Q: What does DFT (LDA) give for ordered Ge0.5Si0.5O2 (Cmmm) (biaxial ε∥ = -1%, (001) plane)?
A: The hole effective mass mh* harmonically averaged over directions is 1.219 mₑ, the elastic strain energy is 2.653 meV per atom and the average in-plane stress (σxx + σyy)/2 (tensile > 0) is -5.093 GPa.

Q: What does DFT-r2SCAN give for Nb3WMo3 (R3m) (biaxial ε∥ = +2%, (0001) plane)?
A: The DOS near EF (about ±0.2 eV) is 0.752 states/eV per atom, the elastic strain energy is 13.87 meV per atom and the average in-plane stress (σxx + σyy)/2 (tensile > 0) is 6.442 GPa.